{"compound": "ordered Zr0.5Ti0.5SeS", "space_group": "Cmmm", "method": "GFN1-xTB (tight binding)", "remark": "doubtful: it relaxed to a cell whose proportions differ from the given one's by over 8%", "atomic volume [Å³/atom]": 21.7}
{"compound": "wurtzite gallium(III) antimonide", "method": "SevenNet-l3i5 (machine-learned potential)", "atomic volume [Å³/atom]": 29.8}